compound, symmetry, system, theory, result, expt.
Si₆CSn₃Ge₂, "Cm, #8", -, DFT (PBE), D_calc 4.491 g/cm3; mean distance to the closest neighbouring atom 2.321 Å; cell length a 17.45 Å; unit cell dimension b 3.198 Å; length of lattice vector c 9.119 Å; lattice parameter β (conventional cell) 97.83 deg, -
Fe2Ni3, Immm, "(001) surface, 6.3 Å film", DFT-LDA, average DOS within approximately ±0.2 eV of the Fermi level 1.197 states/eV per atom; spin polarisation near the Fermi level -73.48 %; largest single-site spin moment (m_max) 2.688 μB, -
TaW2, P-3m1, "(10-10) surface, 7.9 Å film", DFT (PBE), γ_surf 3.4 J m⁻², -
Bi2O2Se, I4/mmm, "(101) surface, 3.7 Å film", DFT-LDA, γ_surf 0.5 J m⁻², -
GeSi₂C₂Sn, "P3m1, #156", -, DFT (PBE), min. optical phonon freq. at Γ (imag. as negative) 72.92 cm-1, -
Ge₅C₃, "P4̄3m, #215", -, SCAN, mean atomic volume 14 A^3/atom, -
KNa₂Cl₃, "Immm, #71", "(010)-oriented surface, 11.8 Å thick film", HSE06 hybrid DFT, calculated direct band gap 6.226 eV, -
GaInO₃, "R3̄, #148", "(0001)-oriented surface, 18.8 Å thick film", DFT (PBEsol), calculated direct band gap 1.720 eV, "bulk GaInO3 (β-Ga2O3 type, C2/m): band gap 3.3 eV (approximate)"